First-principles data

potassium closo-hexaborate [Fm3̄m] by r2SCAN => highest longitudinal-optic (LO) polar mode frequency 2558 cm^-1
calcium aluminum silicon nitride [P2₁] by r2SCAN => highest longitudinal-optic (LO) polar mode frequency 1025 cm^-1
Cs₂YbCl₄ [I4/mmm] by r2SCAN and r2SCAN+rVV10 => highest longitudinal-optic (LO) polar mode frequency 278 cm^-1
germanium(II) fluoride [P2₁2₁2₁] by r2SCAN and r2SCAN+rVV10 => highest longitudinal-optic (LO) polar mode frequency 595 cm^-1
In₄AsP₃ [P4̄3m] by r2SCAN and r2SCAN+rVV10 => highest longitudinal-optic (LO) polar mode frequency 333 cm^-1
KHTeOF₄ [P2₁] by r2SCAN => highest longitudinal-optic (LO) polar mode frequency 3489 cm^-1
Cs3As2Cl9 [P-3m1] by r2SCAN and r2SCAN+rVV10 => highest longitudinal-optic (LO) polar mode frequency 311 cm^-1
La₃Au₃Bi₄ [I4̄3d] by r2SCAN and r2SCAN+rVV10 => highest longitudinal-optic (LO) polar mode frequency 134 cm^-1
Mg₄TeSe₂S [P4̄m2] by r2SCAN and r2SCAN+rVV10 => highest longitudinal-optic (LO) polar mode frequency 368 cm^-1
BaAg₂SiSe₄ [I222] by r2SCAN and r2SCAN+rVV10 => highest longitudinal-optic (LO) polar mode frequency 429 cm^-1
CuAuF₆ [R3̄] by r2SCAN and HSE06 => highest longitudinal-optic (LO) polar mode frequency 589 cm^-1
MgNbRuIn [F4̄3m] by r2SCAN => highest longitudinal-optic (LO) polar mode frequency 315 cm^-1
ZnC₆H₂O₄N₂·2H₂O [P1̄] by r2SCAN and r2SCAN+rVV10 => highest longitudinal-optic (LO) polar mode frequency 3451 cm^-1
Ba3Nb2VO9 [P-3m1] by r2SCAN+U and HSE06 => highest longitudinal-optic (LO) polar mode frequency 755 cm^-1
silver diphosphide [P2₁/c] by r2SCAN => highest longitudinal-optic (LO) polar mode frequency 452 cm^-1
NbIrSn [F4̄3m] by r2SCAN => highest longitudinal-optic (LO) polar mode frequency 239 cm^-1
BaTaV₂O₈ [P1] by r2SCAN+U and HSE06 => highest longitudinal-optic (LO) polar mode frequency 984 cm^-1
BaMnO3 [P63cm] by r2SCAN+U and HSE06 => highest longitudinal-optic (LO) polar mode frequency 689 cm^-1
spinel MgGa2O4 [Fd-3m] by r2SCAN => highest longitudinal-optic (LO) polar mode frequency 709 cm^-1
GaAlSb₂ [R3m] by r2SCAN and r2SCAN+rVV10 => highest longitudinal-optic (LO) polar mode frequency 332 cm^-1
Ba₂HfTiO₆ [P4mm] by r2SCAN => highest longitudinal-optic (LO) polar mode frequency 761 cm^-1
Mg₅Ni₃O₈ [R3̄m] by r2SCAN+U and HSE06 => highest longitudinal-optic (LO) polar mode frequency 685 cm^-1
Sr₃CaHf₄O₁₂ [Pm] by r2SCAN => highest longitudinal-optic (LO) polar mode frequency 808 cm^-1
TmAgSe2 [P212121] by r2SCAN => highest longitudinal-optic (LO) polar mode frequency 208 cm^-1
KVP₂S₇ [C2] by r2SCAN and HSE06 => highest longitudinal-optic (LO) polar mode frequency 631 cm^-1
litidionite (KNaCuSi₄O₁₀) by r2SCAN and HSE06 => highest longitudinal-optic (LO) polar mode frequency 1195 cm^-1
Cd₂OS [I4̄2d] by r2SCAN => highest longitudinal-optic (LO) polar mode frequency 447 cm^-1
MnScInF6 [P312] by r2SCAN+U and HSE06 => highest longitudinal-optic (LO) polar mode frequency 540 cm^-1
Gd₂GeO₅ [P2₁/c] by r2SCAN and HSE06 => highest longitudinal-optic (LO) polar mode frequency 862 cm^-1
RbSbS₂ [P1̄] by r2SCAN and r2SCAN+rVV10 => highest longitudinal-optic (LO) polar mode frequency 365 cm^-1
KNa₃WO₅ [C2/m] by r2SCAN => highest longitudinal-optic (LO) polar mode frequency 858 cm^-1
Zn₂CrV₃O₈ [R3̄] by r2SCAN+U and HSE06 => highest longitudinal-optic (LO) polar mode frequency 712 cm^-1